Simulation summary

r2SCAN+rVV10 gives an orthorhombic (Pca2_1) ZrO2(001) ferroelectric capacitor with Ti-terminated TiN(111) electrodes at zero bias (8 cation planes thick, rock-salt TiN strained to fit the film, abrupt single-domain model, polarization counted from cubic fluorite, with 1/2 O added for each outermost cation at its top interface, polarized toward the top interface, at the interface that the polarization points toward) (remark: not checked against measurements; the film reconstructed here) an areal density of O(film)–Ti(electrode) contacts of 33.8 per nm², a length of the shortest contact between oxygen in the film and titanium in the electrode of 2.01 Å, a mean interfacial bond length between film O and electrode Ti of 2.18 Å, an areal density of Zr(film)–Ti(electrode) contacts of 22.5 per nm², a length of the shortest contact between zirconium in the film and titanium in the electrode of 2.94 Å and a mean interfacial bond length between film Zr and electrode Ti of 3.28 Å. PBEsol on r2SCAN+rVV10 geometries gives a vacuum-separated ZrO2 (010) slab containing 6 cation planes and constructed from the nonpolar orthorhombic structure (space group Pbcn) (orientation given for a 5.0 × 5.6 × 5.2 Å bulk cell, each surface carrying 2 adsorbed H2O per 26 Å²) (remark: not checked against measurements) an energy of the uncleaved crystal above the bulk monoclinic phase (space group P21/c) of 159.5 meV per cation. r2SCAN+rVV10//rev-vdW-DF2 gives the surface reaction SiH3CH3* → SiH2CH3* + H* over NiSi(111) (Ni/Si termination) at a Me-amd coverage of 1.9 per nm² (1.54 nm² cell, Me-amd: N,N'-dimethylacetamidinate) (remark: the same calculation in rev-vdW-DF2 missed its lab check on clean surfaces' barriers; the layer rearranges into a higher form than its reference, and a lower one may exist; the search may have missed a lower arrangement of the layer) a reverse activation barrier from the separately adsorbed products of 1.51 eV. r2SCAN gives an O atom (bonded to 3 In and 1 Ga; 2.57 Å from the defect) at an O vacancy (charge 0; the missing O was bonded to 2 In and 1 Ga; nearest metals Ga at 1.5 Å, In at 1.9 Å, In at 2.4 Å, In at 3.2 Å and Ga at 3.3 Å) in amorphous indium gallium oxide with an atomic In:Ga ratio of 2:1 (remark: not checked against measurements; a learned potential made the glass; with the core hole its sign may differ) an initial-state O 1s core-level binding energy shift relative to the O average in the defect-free film of 0.16 eV and an O 1s binding energy shift in the initial-state approximation, relative to the same atom without the defect of 0.08 eV. PBEsol ΔSCF on r2SCAN+rVV10 geometries gives an O atom (in OH; bonded to H, and to 3 Ag of the surface) of the adsorbed product of the step H2O → OH* + H* (H2O dissociates at a bond to H) on clean Ag(111) surface (0.87 nm⁻² coverage) (remark: not checked against measurements; the product may have lower forms) an EB(O 1s) + Φ(adsorbate-free surface) − EB(O 1s of O bonded to 2 H in gas-phase H2O) of -5.04 eV. r2SCAN predicts that an Ir atom dissolved interstitially in amorphous Hf2Si2O5N2 (charge: +1, configurational average over supercells) (remark: a learned potential made the glass) has a Bader net charge qB of Ir at the top of the migration barrier of 0.43 e, a saddle-point net spin moment for migration of 0.0 μB, a distance from Ir to its nearest atom at the transition state of migration of 1.98 Å and a strain energy of the amorphous host at the migration saddle point of 2.52 eV. HSE06 on r2SCAN geometries predicts that an O atom (bonded to 2 Ga at 1.81 to 1.83 Å) in amorphous Ga2O3 (pristine, quenched model 5) (remark: such values missed their lab check; a learned potential made the glass; the sign means little, as η is near 1) has a ¹⁷O NMR quadrupolar coupling parameter C_Q of 4.99 MHz. r2SCAN molecular dynamics predicts that one impact of a neutral 25 eV Ne atom on monolayer of MoS2 (incident along the normal, on a line that passes 1.44 Å from S at the top and 1.89 Å from S at the top, slab at 0 K, depths below the host's highest atom, negative above it) (remark: one trajectory, not a mean) has a substrate kinetic energy Ek at 24.5 fs of 3.51 eV, a substrate kinetic energy Ek at 31.2 fs of 3.54 eV, a substrate kinetic energy Ek at 49.7 fs of 7.97 eV, a substrate kinetic energy Ek at 95 fs of 6.04 eV, a substrate kinetic energy Ek at 144.7 fs of 11.89 eV and a substrate kinetic energy Ek at 169.7 fs of 10.29 eV. harmonic transition-state theory on r2SCAN+rVV10//rev-vdW-DF2 predicts that the reaction cyclo[CCHCHCHCHCH]* → CHCHCHCHCCH* on Cu(111) (remark: the same calculation in rev-vdW-DF2 missed its lab check on barriers) has a lg(k_fwd/s⁻¹) at 200 °C of -10.7, a lg(k_fwd/s⁻¹) at 300 °C of -6.6, a lg(k_fwd/s⁻¹) at 400 °C of -3.7 and a 300 °C reverse rate constant, log10(k/s⁻¹) of 4.1. optB86b-vdW on r2SCAN geometries predicts that magnesium diffusion by exchange with a vacancy in HfN [Fm-3m] (on the Hf sublattice, in a pair with one Hf vacancy) (remark: not checked against measurements) has a solute–vacancy binding energy (positive = attractive) of 0.03 eV. HSE06 ΔSCF on r2SCAN geometries predicts that the niobium-carbon pair (Nb_Hf–C_O) in monoclinic HfO2 (charge -1, on the O site with 4 Hf at 2.14 to 2.25 Å, atom: Nb with 1 C at 1.92 Å and 6 O at 2.03 to 2.28 Å, part of the defect) (remark: such values missed their lab check, which had only other elements) has a Nb 3d XPS chemical shift vs. Nb on the Hf site (q = +1) of -2.61 eV. r2SCAN ΔSCF on r2SCAN+rVV10 geometries gives a surface N atom (bonded to 3 Ga; accepting an H bond from N; 1.6 Å below the adsorbate-free surface's top heavy atom) beside reacted Hf(NMe2)4 (turned into C8H25HfN4 (with H from the slab, on F)) on GaN(10-10), with one F on each top Ga and one H on each top N (1.01 nm⁻² coverage) (remark: its lab check passed, but had no case like this; other products may be lower) a binding energy Eb of the nitrogen 1s level with respect to the vacuum level of the surface without adsorbates (calibrated to one measured line) of 402.75 eV, a N 1s chemical shift referenced to the substrate's own N 1s line of -0.96 eV, a N 1s core-level shift excluding final-state screening, relative to the same line of the substrate of -1.13 eV and a screening component of the substrate-referenced nitrogen 1s binding-energy shift of 0.17 eV.